Simulation summary

V_O–NH complex near the a-Al2O3/β-Ga2O3(-201) interface, 1.1 Å from interface 1 on the amorphous Al2O3 side
functional: HSE
remark: one site in one model; shallow levels aren't counted; the passivant doesn't stay bonded at the defect; includes a wider rearrangement of the stack; a more oxidized form may be more stable; a charge that is stable in HSE06 wasn't tried in r2SCAN
stable charge with the Fermi level at the VBM of β-Ga2O3: 6 e
stable charge with the Fermi level at the CBM of β-Ga2O3: 0.00 e

near-interface O vacancy complexed with 2 H atoms at a-SiO2/β-Ga2O3(-201), distance into β-Ga2O3 from interface 1: 1.0 Å
functional: HISS
remark: one site in one model; shallow levels aren't counted; the passivant doesn't stay bonded at the defect; includes a wider rearrangement of the stack; its depth differs with its charge
stable charge with the Fermi level at the VBM of β-Ga2O3: 4 e
stable charge with the Fermi level at the CBM of β-Ga2O3: 0.00 e